amorphous Si0.6Sc0.4O1.8 on Ge was studied in r²SCAN with hybrid band edges (remark: a learned potential made the glass; this method failed its lab check), where its conduction band step from the semiconductor to the insulator equals 3.606 eV and its valence band step from the insulator to the semiconductor equals 3.629 eV.

a CoSi$_{2}$(111) contact to 1L ZrSe$_{2}$ was studied in r²SCAN+rVV10, where its work of separation without relaxation equals 0.710 J/m², its interlayer distance equals 2.543 angstrom, its WF of the contact equals 5.203 eV and its change in vacuum level upon adsorption of the 2D material equals -0.181 eV.

an AlB2-type YSi$_{2}$(10$\bar{1}$0)/orthorhombic RuP$_{2}$(101) junction was studied in r²SCAN+rVV10 (remark: this method failed a lab check: work of separation), where its separation work equals 2.52 J/m².

S_Ge at the TiGe$_{2}$(010)/Ge(001) interface (1.24×10¹⁴ per cm²) was studied in HSE (remark: an idealized interface; the same calculation in r2SCAN failed its lab check), where its change in n-type Schottky barrier height (doped − undoped) equals 0.01 eV.

Within r²SCAN with HSE06 band edges, a CoPt/a-SiO$_{2}$ gate stack (remark: a learned potential made the glass; doubtful) is found to have a p-SBH of 4.409 eV.

Within r²SCAN+rVV10, a hexagonal Hf$_{2}$S(0001)/rock-salt LiF(100) junction (remark: this method failed a lab check: work of separation) is found to have a separation work of 0.44 J/m².

orthorhombic ZrSi(001)/rhombohedral GeTe(11$\bar{2}$0) was studied in r²SCAN+rVV10 with HSE06 band edges (remark: this method failed a lab check: a barrier's change between two metals on one substrate), where its n-SBH equals 0.67 eV.

3C-SiC(110) with an Ag$_{3}$Sb overlayer was studied in r²SCAN, where its interface energy equals 2.28 J/m².

Within r²SCAN, Ti in place of Ni at the interface of NiSi(100) on Si(111) (0.65×10¹⁴ per cm²) (remark: another sort of site lies lower; the contact is strongly strained; an idealized interface; this method failed its lab check) is found to have a ΔE$_{seg}$ (NiSi bulk → interface) of -0.56 eV.

Within r²SCAN with HSE06 band edges, Si(001) with a ZrRh$_{3}$ overlayer (remark: this method failed its lab check) is found to have an n-SBH of 0.46 eV and a p-SBH of 0.66 eV.

diamond(001) with a NbSi$_{2}$ overlayer was studied in r²SCAN, where its interface energy equals 4.36 J/m².

Within r²SCAN+rVV10, Au(111)/YVO$_{4}$(100) (zircon type) (remark: this method failed a lab check: a work of adhesion's change between two substrates) is found to have an ideal work of separation (W$_{sep}$) of 0.57 J/m², a work of adhesion W$_{ad}$ (at most 2γ_metal) of 0.57 J/m² and a contact angle of 122 deg.

Within r²SCAN with HSE06 band edges, Si(110) with a PtBi$_{2}$ overlayer (remark: this method failed its lab check) is found to have an n-SBH of 0.74 eV and a p-SBH of 0.38 eV.

P4/mbm Nb3Si2(110) on P21/m V2O5(001) was studied in r²SCAN+rVV10, where its shortest interatomic distance across the interface equals 1.65 angstrom and its interface dipole barrier equals -2.57 eV.

Within r²SCAN+rVV10, Pm-3m YMg(110) on I-42m NiSi3P4(102) (remark: this method failed a lab check: work of separation) is found to have a separation work of 2.71 J/m².

Within r²SCAN+rVV10, Cu(001) on TiN(110) (rock salt structure) is found to have an ideal work of separation (W$_{sep}$) of 2.93 J/m², a work of adhesion W$_{ad}$ (at most 2γ_metal) of 2.93 J/m², a contact angle of 63 deg and an interfacial distance of 2.07 angstrom.